Computed values

r2SCAN+D3(BJ) run on Zr2VS4Te2 (Cm), under +4.5% shear between [010] and [001] finished: magnetic moment per atom = 0.15 μ_B/atom
HISS run on CrNi2Ga (P4/mmm) finished: magnetic moment per atom = 1.21 μ_B/atom